orthorhombic CoFeSb₄O₁₂ (Cmmm, no. 65); r²SCAN+U; bulk modulus: 198 GPa
Ba2ZnCoO2Te2 (P3m1); r²SCAN+rVV10; electrons per atom (filled shells, Ba 5p): 5.9; band centre from the valence band top (filled shells, Ba 5p): -12.19 eV; electrons per atom (filled shells, Zn 3d): 9.9; band centre from the valence band top (filled shells, Zn 3d): -6.72 eV; electrons per atom (filled shells, Co 3d): 7.5; band centre from the valence band top (filled shells, Co 3d): -2.34 eV
orthorhombic W₃MnB₃ (Cmcm, no. 63); r²SCAN; states at the Fermi level: 0.41 per eV per atom
hexagonal Nd₃CuSiS₇ (P6₃, no. 173); r²SCAN; electrons per atom (filled shells, Nd 5d): 1.8; electrons per atom (filled shells, Cu 3d): 9.7; band centre from the valence band top (filled shells, Cu 3d): -1.62 eV; electrons per atom (filled shells, Si 3p): 2.2; electrons per atom (filled shells, S 3p): 4.7; band centre from the valence band top (filled shells, S 3p): -2.61 eV
monoclinic ZnSnGe₂O₆ (C2/c, no. 15); r²SCAN with spin–orbit coupling; r2SCAN gap with the coupling: 2.65 eV
zinkosite (zinc sulfate); r²SCAN; electron effective mass: 0.48 m_e
orthorhombic ordered CoBr₁.₅Cl₀.₅ (Pmm2, no. 25); r²SCAN+U+rVV10; magnetic moment: 0.0 μB/atom
Ni4InSi (Pmc21); r²SCAN; states at the Fermi level: 0.32 per eV per atom